Crystal & Space group & Case & Functional & Remark & E$_{sol}$ at the solubility limit [eV] & Volume change of the host lattice [Å³ per solute atom] \\
\hline
L10 NiCu & #123 & dilute-limit Al incorporation & r2SCAN & it replaces Cu & -0.06 & 1.3 \\
Co2Ge & Pnma & dilute Sb solute & r2SCAN & it replaces Ge & 0.90 & 6.6 \\
C49 TiSi2 & Cmcm & dilute Y solute & r2SCAN & it replaces Ti & 1.56 & 14.4 \\
Mg$_{2}$CoRh$_{5}$B$_{2}$ & #127 & dilute-limit Si incorporation & r2SCAN & it replaces Co & -0.16 & -2.5 \\
Ni$_{3}$Sn$_{4}$ & #12 & dilute-limit Nb incorporation & r2SCAN & it replaces Sn & 1.23 & -4.6 \\
Mn$_{2}$Ge & #194 & dilute-limit Ga incorporation & r2SCAN & it replaces Ge & -0.17 & 0.1 \\
Cr$_{6}$CN$_{2}$ & #162 & dilute substitutional lanthanum impurity at the chromium site & r2SCAN & - & 4.33 & 21.8 \\
Y$_{5}$Ge$_{3}$ & #193 & dilute-limit Ga incorporation & r2SCAN & it replaces Ge & -0.02 & 2.9 \\
VNiP & #62 & dilute-limit Sc incorporation & r2SCAN & it replaces V & 0.47 & 6.6 \\
1T-TiSe2 & P-3m1 & dilute Pd solute & r²SCAN+rVV10 & it replaces Ti & 0.43 & -1.1 \\
ZrSi$_{2}$ & #63 & dilute-limit P incorporation & r2SCAN & it replaces Si & 1.02 & -1.3 \\
ScCo$_{3}$C & #221 & dilute-limit Cu incorporation & r2SCAN & it replaces Co & 0.74 & 3.9 \\
AlB2-type MnB$_{2}$ & #191 & dilute-limit Al incorporation & r2SCAN & it replaces Mn & 0.87 & 2.1 \\
tau-Ta$_{2}$Ni$_{21}$B$_{6}$ & - & dilute-limit Al incorporation & r2SCAN & it replaces Ta & 0.03 & -2.5 \\
L12 Cu$_{3}$Ag & - & dilute-limit Si incorporation & r2SCAN & it replaces Ag & -0.06 & -5.0 \\
NiRhP & P4/nmm & dilute Sr solute & r2SCAN & it replaces Rh & 4.63 & 17.5 \\